Computed values

formula; symmetry; functional; enthalpy of formation [eV/atom]
Y2AsPO6; R3m; r2SCAN meta-GGA; -2.76